Simulation summary

Within GGA-PBE, GeSi2N4 (R3m) is found to have a volume of 9.0 Å³ per atom.

Within r²SCAN, ThNiIn (P-62m) is found to have a volume of 21.4 Å³ per atom.